Calculated properties

Calculations on tetragonal silver aluminum ditelluride in #115 (temperature: 300, carriers: holes, doping: 19) with r2SCAN yield an electronic contribution to the dielectric constant as entered in AMSET of 7.6. With r2SCAN, we obtain for Ti2TaB4 in Pmm2 an electron-phonon resistivity at 300 K of 10 micro-ohm cm. With r2SCAN+rVV10, we obtain for KNaTeO3 in R3 a formation enthalpy of -1.6 eV atom⁻¹. Calculations on tetragonal PdPtBe in #123 with r2SCAN yield a formation enthalpy of -0.6 eV atom⁻¹.